| Crystal | Case | Method | Remark | ¹⁷O quadrupolar coupling constant C_Q [MHz] |
|---|---|---|---|---|
| amorphous InGaZnO4 of low density (4.75 g/cm³) | O atom (bonded to 2 In and 1 Zn at 2.06 to 2.09 Å), defect-free, quenched sample 4 | LAK on r2SCAN geometries | such values missed their lab check; a learned potential made the glass | 5.95 |